First-principles data

Within r²SCAN, cubic O6Sr2TiZr (Fm-3m) (under biaxial strain of +2% in the (111) plane, other dimensions fixed) is found to have a m_h* (harmonic average over directions) of 1.280 mₑ, a strain energy per atom of 12.32 meV atom⁻¹ and a mean in-plane stress (negative in compression) of 7.604 GPa.
tetragonal Cl2Mg (P4_2/mnm) (-2% (001) biaxial strain) was studied in PBEsol+D3, where its m_h* (harmonic average over directions) equals 1.325 mₑ, its strain energy per atom equals 4.328 meV atom⁻¹ and its mean in-plane stress (negative in compression) equals -1.602 GPa.